Crystal & Space group & Method & Total magnetic moment per atom [μB per atom] \\
\hline
monoclinic Cu$_{3}$Mn$_{2}$SbO$_{6}$ & C2/m & r2SCAN+U & 0.00 \\